Computed values

SiO2 (Pna21, #33), neutral Li at an interstitial site (Li_{i}), 24-atom supercell / PBE / largest shift of a host atom: 0.237 Å
ZrCl3 (P63/mcm, #193), neutral native Zr interstitial (Zr_{i}), 24-atom supercell / PBE+D3(BJ) / largest shift of a host atom: 0.345 Å